| compound | case | method | mean length of its F-Zr bonds to the surface (before the kick) [Å] | Bader charge of the kicked F (before the kick) [e] | mean Bader charge of the Zr bonded to it (before the kick) [e] |
|---|---|---|---|---|---|
| ZrO2(-111) (monoclinic), bare then modified, O ⟶ 2 F at 0.8 nm⁻² | recoil ejection of F from the surface, F bonded to 2 Zr atoms of the slab and 0.18 Å lower than the highest atom, initial velocity along the outward normal, 1.33 nm² supercell, T = 0 K | DFT (r2SCAN) | 2.17 | -0.78 | 2.68 |